A Ga atom (with a share of the trapped electrons; neighbours O at 1.90, 1.90 and 2.00 Å; nearest metal Ga at 2.55 Å; 1.46 Å from the defect) at an O vacancy (charge 0; the missing O was bonded to 1 In and 2 Ga; nearest metals Ga at 1.5 Å, Ga at 1.7 Å, In at 2.3 Å, In at 3.5 Å and In at 3.6 Å) in amorphous In-Ga-O with In:Ga = 1:1 was studied in r²SCAN (remark: a learned potential made the glass), where its change in s-orbital occupation in the atomic sphere relative to the same atom in the defect-free structure equals 0.08.
Within r²SCAN, a Zn atom (with a share of the trapped electrons; neighbours O at 2.00, 2.04 and 2.13 Å; nearest metal Ga at 2.60 Å; 1.6 Å from the defect) at an O vacancy (charge 0; the missing O was bonded to 1 Ga and 2 Zn; nearest metals Ga at 1.5 Å, Zn at 1.6 Å, Zn at 2.5 Å, Ga at 3.2 Å and Ga at 3.5 Å) in amorphous Ga-Zn-O with Ga:Zn = 5:1 (remark: a learned potential made the glass) is found to have a change in s-orbital occupation in the atomic sphere relative to the same atom in the defect-free structure of 0.06.
Within r²SCAN, an In atom (with a share of the trapped electrons; neighbours O at 2.19, 2.22, 2.23, 2.37 and 2.49 Å; nearest metal Zn at 2.61 Å; 3.01 Å from the defect) at interstitial H (charge -1; as a hydroxyl; nearest metals Ga at 2.2 Å, Ga at 2.7 Å, Ga at 2.7 Å, Ga at 2.8 Å and In at 3.0 Å) in amorphous In-Ga-Zn oxide (In:Ga:Zn = 1:4:1) (remark: a learned potential made the glass; metals trap two of the electrons, and in HSE06 such forms are almost never as stable as charge +1; includes a lasting rearrangement of the glass) is found to have a change in s-orbital occupation in the atomic sphere relative to the same atom in the defect-free structure of 0.14.
A Zn atom (with a share of the trapped electrons; neighbours O at 2.03 and 2.05 Å; nearest metal Zn at 2.64 Å; 2.63 Å from the defect) at interstitial H (charge -1; as a hydroxyl; nearest metals Zn at 2.4 Å, Zn at 2.6 Å, Zn at 2.6 Å, Zn at 2.6 Å and Zn at 2.7 Å) in amorphous Ga-Zn-O with Ga:Zn = 1:2 was studied in r²SCAN (remark: a learned potential made the glass; metals trap two of the electrons, and in HSE06 such forms are almost never as stable as charge +1; includes a lasting rearrangement of the glass), where its change in s-orbital occupation in the atomic sphere relative to the same atom in the defect-free structure equals 0.07.
A Zn atom (with a share of the trapped electrons; neighbours O at 1.94, 2.04 and 2.21 Å; nearest metal Ga at 2.51 Å; 1.56 Å from the defect) at an O vacancy (charge 0; the missing O was bonded to 1 Ga and 3 Zn; nearest metals Zn at 1.6 Å, Ga at 1.7 Å, Zn at 2.3 Å, Zn at 2.5 Å and In at 3.2 Å) in a-In–Ga–Zn–O with cation ratio In:Ga:Zn = 3:2:1 was studied in r²SCAN (remark: a learned potential made the glass), where its change in s-orbital occupation in the atomic sphere relative to the same atom in the defect-free structure equals 0.10.
An In atom (with a share of the trapped electrons; neighbours O at 2.18, 2.24 and 2.33 Å; nearest metal Zn at 3.04 Å; 1.95 Å from the defect) at an O vacancy holding one H (charge -1; as H on metal; the missing O was bonded to 3 In; nearest metals In at 1.9 Å, In at 2.2 Å, In at 2.2 Å, Zn at 3.5 Å and Zn at 3.5 Å) in amorphous In-Ga-Zn oxide (In:Ga:Zn = 3:1:2) was studied in r²SCAN (remark: a learned potential made the glass; it may ionize in a larger cell; metals trap two of the electrons, and in HSE06 such forms are almost never as stable as charge +1; includes a lasting rearrangement of the glass), where its change in s-orbital occupation in the atomic sphere relative to the same atom in the defect-free structure equals 0.34.
An In atom (with a share of the trapped electrons; neighbours O at 2.15, 2.15, 2.23, 2.25 and 2.33 Å; nearest metal In at 3.07 Å; 2.63 Å from the defect) at interstitial H (charge -1; as a hydroxyl; nearest metals In at 2.6 Å, In at 2.6 Å, Ga at 2.8 Å, Ga at 2.9 Å and In at 2.9 Å) in amorphous In-Ga-O with In:Ga = 2:1 was studied in r²SCAN (remark: a learned potential made the glass; it may ionize in a larger cell; metals trap two of the electrons, and in HSE06 such forms are almost never as stable as charge +1; includes a lasting rearrangement of the glass), where its change in s-orbital occupation in the atomic sphere relative to the same atom in the defect-free structure equals 0.06.
An In atom (with a share of the trapped electrons; neighbours O at 2.23, 2.25, 2.32 and 2.40 Å; nearest metal Zn at 2.98 Å; 1.75 Å from the defect) at an O vacancy holding one H (charge -1; as H on metal; the missing O was bonded to 2 In and 2 Zn; nearest metals Zn at 1.5 Å, In at 1.7 Å, Zn at 2.1 Å, In at 2.5 Å and In at 3.5 Å) in amorphous In-Ga-Zn oxide (In:Ga:Zn = 2:1:3) was studied in r²SCAN (remark: a learned potential made the glass; it may ionize in a larger cell; metals trap two of the electrons, and in HSE06 such forms are almost never as stable as charge +1), where its change in s-orbital occupation in the atomic sphere relative to the same atom in the defect-free structure equals 0.23.
A Zn atom (with a share of the trapped electrons; neighbours O at 1.96, 2.01 and 2.21 Å; nearest metal Ga at 2.38 Å; 1.82 Å from the defect) at an O vacancy with one H 4.0 Å away (charge -1; as H on metal; the missing O was bonded to 2 Ga and 2 Zn; the metals nearest to the vacant site are Ga at 1.3 Å, Zn at 1.8 Å, Zn at 2.1 Å, Zn at 3.2 Å and Zn at 3.4 Å) in amorphous Ga-Zn-O with Ga:Zn = 1:1 was studied in r²SCAN (remark: a learned potential made the glass; metals trap two of the electrons), where its change in s-orbital occupation in the atomic sphere relative to the same atom in the defect-free structure equals 0.09.
Within r²SCAN, an In atom (with a share of the trapped electrons; neighbours O at 2.12, 2.12, 2.16 and 2.50 Å; nearest metal Zn at 2.69 Å; 1.7 Å from the defect) at an O vacancy with one H 2.5 Å away (charge -1; as H on metal; the missing O was bonded to 2 In and 2 Zn; the metals nearest to the vacant site are In at 1.7 Å, Zn at 1.8 Å, In at 2.1 Å, Zn at 2.3 Å and Ga at 3.4 Å) in amorphous InGaZnO4 of low density (5.24 g/cm³) (remark: a learned potential made the glass; it may ionize in a larger cell; metals trap two of the electrons, and in HSE06 such forms are almost never as stable as charge +1) is found to have a change in s-orbital occupation in the atomic sphere relative to the same atom in the defect-free structure of 0.13.
Within r²SCAN, an In atom (with a share of the trapped electrons; neighbours O at 2.12, 2.19, 2.21, 2.27 and 2.34 Å; nearest metal In at 2.93 Å; 2.08 Å from the defect) at an O vacancy (charge 0; the missing O was bonded to 3 In and 1 Zn; nearest metals In at 2.0 Å, In at 2.1 Å, Zn at 2.5 Å, In at 2.7 Å and Zn at 2.9 Å) in a-In–Ga–Zn–O with cation ratio In:Ga:Zn = 3:1:1 (remark: a learned potential made the glass; it may ionize in a larger cell) is found to have a change in s-orbital occupation in the atomic sphere relative to the same atom in the defect-free structure of 0.07.
Within r²SCAN, an In atom (with a share of the trapped electrons; neighbours O at 2.06, 2.08, 2.19 and 2.52 Å; nearest metal In at 2.77 Å; 2.0 Å from the defect) at an O vacancy holding one H (charge -1; as H on metal; the missing O was bonded to 4 In; nearest metals In at 1.9 Å, In at 2.0 Å, In at 2.3 Å, In at 2.9 Å and Zn at 3.7 Å) in amorphous In-Zn-O with In:Zn = 5:1 (remark: a learned potential made the glass; it may ionize in a larger cell; metals trap two of the electrons, and in HSE06 such forms are almost never as stable as charge +1) is found to have a change in s-orbital occupation in the atomic sphere relative to the same atom in the defect-free structure of 0.10.